HSE06 gives LiTlVI6 in No. 5 a highest V on-site moment magnitude within atom-centered spheres of 1.97 μB.
HSE06 gives Bi2MgMnO6 in No. 146 a highest Mn on-site moment magnitude within atom-centered spheres of 2.61 μB.
HSE06 gives Cs3MgMn2Cl9 in No. 160 a highest Mn on-site moment magnitude within atom-centered spheres of 4.48 μB.
HSE06 gives Cs2NiPuO6 in No. 12 a highest Pu on-site moment magnitude within atom-centered spheres of 1.40 μB, a highest Ni on-site moment magnitude within atom-centered spheres of 0.96 μB and a highest O on-site moment magnitude within atom-centered spheres of 0.15 μB.
HSE06 predicts that RbK2VF5 in No. 71 has a highest V on-site moment magnitude within atom-centered spheres of 2.24 μB.
HSE06 gives ZnNi2O3(O2) in No. 59 a highest Ni on-site moment magnitude within atom-centered spheres of 1.39 μB and a highest O on-site moment magnitude within atom-centered spheres of 0.39 μB.
HSE06 predicts that C20H22CuN4O8 in No. 2 has a highest Cu on-site moment magnitude within atom-centered spheres of 0.77 μB.
HSE06 gives KNa2RhF8 in No. 10 a highest Rh on-site moment magnitude within atom-centered spheres of 0.68 μB and a highest F on-site moment magnitude within atom-centered spheres of 0.45 μB.